First-principles data

At the HSE06 on r2SCAN geometries level, an In atom (neighbours O at 2.06, 2.10, 2.13, 2.18 and 2.29 Å; H at 2.18 Å; nearest metal Zn at 3.16 Å; 2.18 Å from the defect) at interstitial H (charge 0; as H on metal; nearest metals Zn at 1.7 Å, In at 2.2 Å, Zn at 2.5 Å, Ga at 2.8 Å and In at 3.1 Å) in low-density amorphous structure of InGaZnO4 at 5.24 grams per cubic centimetre (remark: a learned potential made the glass; the structure isn't a minimum in HSE06; this form is never the stable one in HSE06) shows a local s spin magnetization inside the PAW sphere of -0.005 electrons, an atomic p spin population (PAW sphere) of -0.002 electrons and a d-projected spin population within the atomic PAW sphere of 0.010 electrons.